Computed values

γ-GaSe (R3m), +3% biaxial strain in the (0001) plane, other dimensions held
functional: PET-MAD-S 1.6+D3(BJ) (machine-learned potential)
remark: without LO-TO splitting
top optical phonon: 293 cm-1
observed: unstrained GaSe (γ, R3m): highest zone-centre phonon 307.4 cm⁻¹ (single crystal, 298 K, A1 mode, Raman scattering)

ZnSiN₂ (P6̄m2)
functional: PET-OMAD-S (machine-learned potential)
remark: without LO-TO splitting
top optical phonon: 642 cm-1

ZrSi₃ (I4/mmm), on the lattice of ZrGa3
functional: PET-MAD-S 1.6 (machine-learned potential)
remark: without LO-TO splitting
top optical phonon: 277 cm-1

cubic WO₃, +3% biaxial strain in the (001) plane, other dimensions held
functional: GGA-PBEsol
remark: without LO-TO splitting
top optical phonon: 556 cm-1